Simulation summary

HfWTi2O8 (P-4m2) by DFT (PBEsol) (remark: doubtful) => near-Fermi-level density of states (DOS, window half-width ≈ 0.4 eV) 0.452 states/eV per atom, near-E<sub>F</sub> spin polarization 29.90 %
CoNiO<sub>2</sub> (Fd-3m) by DFT (PBE) (remark: doubtful) => near-Fermi-level density of states (DOS, window half-width ≈ 0.4 eV) 1.147 states/eV per atom